DFT results

* Pb5V3O12F in P63/m: DFT-r2SCAN D$_{calc}$ 6.95 g cm⁻³, formation energy ΔE$_{cp}$ relative to the most competing phases -15 meV/atom, cohesive energy E$_{c}$ 5.13 eV/atom
* Zn$_{8}$Ir$_{3}$ in No. 12: DFT-r2SCAN D$_{calc}$ 12.19 g cm⁻³, formation energy ΔE$_{cp}$ relative to the most competing phases 50 meV/atom, cohesive energy E$_{c}$ 3.23 eV/atom, Fermi-level density of states 0.24 per eV per atom